Simulation summary

compound & symmetry & case & theory & remark & result \\
\hline
a-HfO2 (6.7 OH/nm²) & - & C atom (bonded to 2 H and 2 C; one of 2 alike) of intact adsorbed butanal, coverage 0.84 per nm² & r²SCAN ΔSCF on r²SCAN+rVV10 geometries & not checked against measurements; one small patch, and a learned potential made the glass; a bond of the surface opens & core-level C 1s binding-energy shift (relative to C bonded to 2 H and 2 C in gaseous butanal, 1.52 and 1.52 Å from its heavy neighbours) -1.46 eV; initial-state part of the C 1s shift (relative to C bonded to 2 H and 2 C in gaseous butanal, 1.52 and 1.52 Å from its heavy neighbours) -0.32 eV; final-state (screening) part of the C 1s shift (relative to C bonded to 2 H and 2 C in gaseous butanal, 1.52 and 1.52 Å from its heavy neighbours) -1.14 eV \\
HfF4 (bulk) & C2/c & etch reaction HfF4(s) + H2(g) → HfHF3(g) + HF(g) & rev-vdW-DF2//r²SCAN+rVV10 & only r2SCAN+rVV10 has a lab check's verdict & overall reaction energy per atom removed 4.06 eV \\
gas-phase reaction AgCl(OH2) → AgCl + H2O & - & - & PBE0-D3(BJ) & not checked against measurements & bond-breaking enthalpy at 298 K 71.5 kJ/mol; reaction entropy at 298 K and 1 bar 120 J/(mol K) \\
CNH* dissociation into NH* and C* on the Si-terminated Mo3Si(110) surface & - & - & harmonic transition-state theory on RPBE//rev-vdW-DF2 & - & log10 k_fwd (s⁻¹) at 200 °C -5.6; log10 k_fwd (s⁻¹) at 300 °C -2.7; log10 k_fwd (s⁻¹) at 400 °C -0.7; log10(k_rev/s⁻¹) at 300 °C, per site at unit coverages 2.0 \\
clean (0001) face of Al2O3 in the alpha phase & - & Ge atom (in Cl3Ge; bonded to 3 Cl, and to O of the surface) of reacted GeCl4 (split into Cl3Ge (on Al and O) and Cl (on Al)), coverage 0.73 per nm² & HSE06 ΔSCF on r²SCAN+rVV10 geometries & its lab check passed, but had no case like this; a 3p hole stands in for the 3d one; other products may be lower; less sure, as electrons probably drifted into a level that the hole pulls down & Ge 3d5/2 BE (vs. E_vac of the adsorbate-free surface, one-point calibration to experiment) 38.27 eV \\
Y2BiO2 (yttrium bismuth oxide) & #139 & r2SCAN structure & HSE06 + Boltzmann transport with a constant relaxation time & the same calculation in r2SCAN missed its lab check on Hall coefficients for a constant mean free path; may not be converged; so anisotropic that a polycrystal's value can lie far from the mean; numerically unsure, as it hardly conducts in one direction & ordinary R_H (B ∥ a, B → 0, 295 K) -1.45 ×10⁻¹⁰ m³/C; low-field ordinary Hall coeff. (295 K, B ∥ c, n-type negative) 0.527 ×10⁻¹⁰ m³/C; directionally averaged low-field Hall coefficient R_0 at T = 295 K -0.792 ×10⁻¹⁰ m³/C \\
single Sn atom on defective monolayer h-BN (divacancy, free-standing) & - & - & RPBE on r²SCAN+rVV10 geometries & the same calculation in r2SCAN+rVV10 missed its lab check & maximum binding energy over all sites, relative to the free atom (positive = bound) 5.96 eV; transition-state energy relative to the isolated atom, for passage through the sheet -4.35 eV; energy of the lowest-energy site referenced to the adatom on the pristine sheet -5.91 eV; E_TS for penetration vs. adatom on the pristine sheet -4.31 eV \\
AlMe2Cl adsorbed on bare hexagonal La2O3(0001) & - & coverage 0.83 per nm², intact & HSE06-D3//r²SCAN+rVV10 & not checked against measurements; counts from the monomer, though the vapour can be largely dimers & E_ads (negative for stable adsorption) -3.17 eV \\
bare (001) surface of C54-TiSi2 & - & surface Si atom (bonded to 3 Si and 4 Ti, and to C of the adsorbate; 0.1 Å above the adsorbate-free surface's top heavy atom; one of 2 alike) beside intact adsorbed C2H4, coverage 0.64 per nm² & RPBE ΔSCF on r²SCAN+rVV10 geometries & its lab check passed, but had no case like this; the thin slab distorts; the surface is metastable, as it has a lower form & Si 2p3/2 binding energy (referenced to the Fermi level, calibrated to one measured line) 99.38 eV; Si 2p3/2 relative binding energy (substrate line set to zero) 0.30 eV \\
amorphous InGaZnO4 & - & Zn atom (bonded to 4 O; 2.98 Å from the defect) at an O vacancy (charge 0; the missing O was bonded to 1 In and 2 Ga; nearest metals Ga at 1.6 Å, Ga at 1.8 Å, In at 2.3 Å, Zn at 2.9 Å and Zn at 3.0 Å) & r2SCAN & not checked against measurements; a learned potential made the glass; with the core hole its sign may differ & initial-state chemical shift of the Zn 1s binding energy from its mean in the defect-free film 0.32 eV; initial-state Zn 1s core-level binding energy shift relative to the same atom in the defect-free structure 0.26 eV \\
the (411) twin boundary in θ-CuAl2 & - & - & PBEsol + Landauer transport & the same calculation in r2SCAN missed its lab check on pure metals' clean boundaries; may include another fault beside the boundary & resistance-area product 0.855 fΩ m²; ⟨R⟩, average electron reflection probability 45.3 %; Landauer conductance per unit cross-sectional area 0.5292 ×10¹⁵ S/m² \\
S substituting for Ti at the coincidence interface of C54 TiSi2(001) with Ru(0001) & - & one solute atom per 0.79 nm², matched at 1:3 surface cells, rotated by 29.9°, Ru strained by 2% and 1.4%, with a the shortest axis and c the longest & r2SCAN & not checked against measurements; an idealized interface, with no sites tried inside the Ru; the conductor would break within itself first & free-surface segregation energy from a substitutional site in bulk TiSi2 (negative if bound) (solute on the Ru fracture surface) -5.68 eV \\
La_Hf–V_O pair at the 180° (110) DW in polar o-phase Hf0.5Zr0.5O2 (Pca2_1) & - & with the tetragonal pattern reversed and the polar layers in register, cations ordered in planes that alternate along c, charge +1, defect at (0, 0, 0) and (0.25, -0.25, 0.25) of the non-polar parent's cell, 3-fold O site, one defect per 74 Å² of wall, wall moving with oxygen crossing the cation plane & HSE06 on r²SCAN+rVV10 geometries & not checked against measurements; the defect changes its form as the wall passes; a layer can be half reversed, so the wall's places are only nominal; depends on the cell's width; a well on the path isn't counted; uncorrected for its images' field, which can attract the wall & maximum cumulative energy rise as the domain wall passes the defect, easier direction 1.524 eV; overall DW propagation barrier across the defect site (harder direction) 1.525 eV \\
monoclinic ZrO2 & P21/c & B on Zr's site, charge -1, B relaxed off the site, like an interstitial beside a vacancy & HSE06 & - & B–O distance (6th to 7th nearest O among the neighbors of B and of its initial site) 3.33 Å; k_stretch(B–O) for the 6th–7th closest O to B among those adjacent to it or to its initial site -0.7 eV/Å² \\
hydrogen-passivated germanium (110) surface & - & reaction SnH4(g) + H* → SnH3* + H2(g) (exchange with a surface group; the two bonds swap partners) at a surface Ge atom, 1.36 nm² cell & rev-vdW-DF2//r²SCAN+rVV10 & not checked against measurements; other bonds change too; the product isn't quite the equation's & E_a,rev (from adsorbed products) 1.26 eV \\
gas-phase reaction GeF4(OH2) → GeF4 + H2O & - & - & a collision-limit estimate on r²SCAN-D4//PBE0-D3(BJ) & not checked against measurements & maximum possible log10 k∞ at 200 °C, k∞ in s⁻¹ 12.3; maximum possible log10 k∞ at 300 °C, k∞ in s⁻¹ 12.9 \\
gas-phase dissociative electron attachment e⁻ + AsH2Me → AsH2⁻ + CH3 & - & - & B2GP-PLYP-D3(BJ)//ωB97X-D3(BJ) & not checked against measurements & thermochemical threshold at 0 K 1.45 eV \\
TiN & Fm-3m & step along [011] on the (100) surface, unreconstructed, one layer high, from the vicinal (5 -1 1) surface with terraces 7.4 Å wide, lowest-energy edge termination in PBEsol at midway chemical potentials, whose least coordinated atom is N with 3 neighbours, with 0.5 more N atoms per period than the crystal and its terraces would have & RPBE on rescaled PBEsol geometries & such dipoles came out smaller than the few measured ones & step-induced dipole moment μ per edge repeat (μ > 0 lowers the work function) -0.646 D \\
non-crystalline Si3N4 with 4.3 surface NH2 and 4.3 surface NH per square nanometer & - & reaction [C2H3O2]* + Ru(tmm)(CO)3 → [C2H3O2]Ru(tmm)(CO)2* + CO (Ru(tmm)(CO)3 = tricarbonyl(trimethylenemethane)ruthenium) at a full inhibitor layer of acetic acid (bound by AcOH + NH2* → C2H3O2* + NH3; 4.3 per nm²), less one molecule per cell,, 1.16 nm² cell, gas at 10 Pa & transition-state theory on HSE06-D3(BJ)//r²SCAN+rVV10 & not checked against measurements; an unconfirmed saddle; its edge-sharing tetrahedra may be unusually reactive; one patch of a glass that a learned potential made; the slab has a lower form; with estimated vibrations & log10 of the net turnover frequency in s⁻¹ at 150 °C, neglecting competing reactions -14.0; log10 of the net turnover frequency in s⁻¹ at 250 °C, neglecting competing reactions -11.3; log10 of the net turnover frequency in s⁻¹ at 350 °C, neglecting competing reactions -9.5 \\
gas-phase oxidative addition Rh(MeCp) + NH3 → RhH(MeCp)(NH2) & - & - & r²SCAN-D4//ωB97X-D3(BJ) & the same calculation in ωB97M-V missed its lab check on transition metals' reaction enthalpies & 298 K reaction enthalpy -173.4 kJ/mol \\
Chevrel LiMo6Se8 & - & r2SCAN structure & r²SCAN + Boltzmann transport with a constant mean free path & not checked against measurements & [ρ(B) − ρ(0)]/ρ(0) (orbital, B ⊥ J, mean of three axes, Bλ = 100 T nm) 1.4 %; [ρ(B) − ρ(0)]/ρ(0) (orbital, B ⊥ J, mean of three axes, Bλ = 1000 T nm) 45 %; longitudinal orbital MR ratio [ρ(B) − ρ(0)]/ρ(0) at Bℓ = 100 T nm, three-axis mean 0.82 %; longitudinal orbital MR ratio [ρ(B) − ρ(0)]/ρ(0) at Bℓ = 1000 T nm, three-axis mean 20 % \\
zinc-blende ZnSe & F-43m & interstitial Ni, in the growth that favours it most, with chemical potentials relative to the elements of 0 eV for Ni & r²SCAN with HSE06 band edges & a lower state may be missing; not checked against measurements & formation energy in the +2 charge state with the Fermi level at the valence band maximum 0.34 eV; formation energy in the +1 charge state with the Fermi level at the valence band maximum 0.72 eV; formation energy in the 0 charge state with the Fermi level at the valence band maximum 2.08 eV; ΔH_f (E_F = E_VBM + E_g/2) 1.94 eV \\
Cu2O(100) with 5.6 bridging OH per 100 Å² (model for the native oxide on copper) & - & reaction MoOF4 → MoOF3* + F*, 1.43 nm² cell & r²SCAN+rVV10 & - & atoms-in-molecules (AIM) charge of the reacting Cu atom at the transition state 0.72 e; atoms-in-molecules (AIM) charge of the reacting O atom at the transition state -1.19 e; atoms-in-molecules (AIM) charge of the reacting Mo atom at the transition state 2.60 e; atoms-in-molecules (AIM) charge of the reacting F atom at the transition state -0.81 e \\
dissociation of adsorbed Al(CH3)Cl into adsorbed Al(CH3) and Cl on the Al/Co-terminated CoAl(110) surface & - & - & RPBE//rev-vdW-DF2 & this method puts whole depositions too far uphill & ΔE_rxn (species adsorbed separately) -0.20 eV \\
aluminum nitride & - & Mn-on-Al substitution, charge +2, 2 unpaired electrons, no free-carrier scattering, 1e20 defects/cm³, averaged over directions & r²SCAN + T-matrix and Boltzmann transport & this method missed its lab check on dopants that give free carriers; the defect's scattering is probably a little low; leaves out scattering by the defect's spin or reorientation & κ_L at 200 K 315 W/m-K; κ_L at 400 K 142 W/m-K; κ_L at 600 K 95.9 W/m-K \\
gas-phase reaction Co(MeCp)(C2H4)2 + NH3 → Co(NH2)(C2H4)2 + MeCpH & - & - & transition-state theory on ωB97M(2)//PBE0-D3(BJ) & not checked against measurements; far from the other functionals; the products need a change of spin; the barrier from the reactants' complex may be much higher & log10 of the rate per molecule in s⁻¹ at a co-reactant partial pressure of 100 Pa and 200 °C -37.4; log10 of the rate per molecule in s⁻¹ at a co-reactant partial pressure of 100 Pa and 300 °C -30.2; log10 of the rate per molecule in s⁻¹ at a co-reactant partial pressure of 100 Pa and 400 °C -25.1 \\
aqueous-phase reaction [Pb(H2O)6]²⁺ + C2H7NO → [Pb(C2H7NO)(H2O)3]²⁺ + 3 H2O & - & ligand, in any protonation state: ethanolamine & ωB97M-V/SMD//B3LYP-D4 with 12 explicit outer waters & this method missed its lab check; the method's mean absolute error on like measurements is 1.8 log units; a structure keeps a stray imaginary mode & log10 of the association constant at 25 °C 3.3; standard free energy of reaction (ΔG°_r, 25 °C) -18.8 kJ/mol \\
bulk tetragonal BaTiO3 (space group P4mm) & - & stress-free & r²SCAN+rVV10 & not checked against measurements & edge a of its 5-atom cell 3.965 Å; edge b of its 5-atom cell 3.965 Å; edge c of its 5-atom cell 4.061 Å \\
amorphous In2O3 & - & O atom (of a hydroxyl; neighbours In at 2.31 Å (which has 6 O), In at 2.32 Å (6 O), In at 2.49 Å (6 O); H at 0.970 Å; 0.97 Å from the defect) at interstitial H (charge -1; as a hydroxyl; nearest metals In at 2.6 Å, In at 2.7 Å, In at 2.7 Å, In at 2.8 Å and In at 2.9 Å) & LAK ΔSCF on r²SCAN geometries & a learned potential made the glass; it may ionize in a larger cell; metals trap two of the electrons, and in HSE06 such forms are almost never as stable as charge +1; without the cell's charged background, about 0.2 eV higher per unit of positive charge & O 1s chemical shift in binding energy, referenced to the average of all O sites in the defect-free film 1.51 eV \\
Si-Ge bond breaking by HF2⁻(aq) in SiGe modeled as a SiH2F-GeH3 cluster & - & 3 further explicit waters, etchant at 1 mol/L, associative path & LC-ωPBE-D3(BJ)/SMD//B3LYP-D4 & this method missed its lab check & free energy of the pre-reaction complex with respect to the isolated reactants at 25 °C 25.9 kJ/mol; relative Gibbs energy of intermediate 1 (adduct, 25 °C, separated reactants = 0) 13.5 kJ/mol; G(TS2) − G(separated reactants) for the Si–Ge bond-breaking step at 25 °C 67.6 kJ/mol; Gibbs free energy of the second intermediate (bond cleaved, new group on the central atom) relative to the separated reactants at 25 °C 64.0 kJ/mol; G_rel of TS3 (Si–F formation + H transfer, 25 °C, zero at isolated reactants) 68.0 kJ/mol; free-energy change for forming the third intermediate (cleaved bond, new group at the reaction centre) from the separated reactants at 25 °C 47.8 kJ/mol \\
F_Al in γ-TiAl(110) (Al termination, depth 2.7 Å) & - & indices of the four-atom cell, F relaxes off the site & rev-vdW-DF2 & - & signed vertical distance of F above the clean slab's top atoms -2.74 Å; distance of F from the ideal lattice position 1.30 Å; shortest d(F–Ti) 2.14 Å; Bader charge on F -0.86 e; maximum host-atom displacement 0.10 Å \\
gas-phase DEA reaction SiBr2I + e⁻ → SiBr2 + I⁻ & - & - & r²SCAN-D4//ωB97X-D3(BJ) & not checked against measurements & thermochemical threshold at 0 K -1.28 eV \\